Compound	Space group	System	Functional	Remark	Result
Bi4SSe3Te2	No. 160	-	rev-vdW-DF2	-	hole effective mass (harmonic mean over directions) 0.234 m_0
brannerite-type zinc metavanadate	-	+3% biaxial strain in the (010) plane, other dimensions held	PBEsol	-	hole effective mass (harmonic mean over directions) 1.482 m_0; strain-induced change in total energy 7.681 meV/atom; average of the two in-plane principal stresses (tension taken as positive) 3.627 GPa
BaIn2O4	No. 139	-	LDA	-	hole effective mass (harmonic mean over directions) 1.377 m_0
Ba3CaS4	P4/mmm	-	TASK	doubtful	hole effective mass (harmonic mean over directions) 0.685 m_0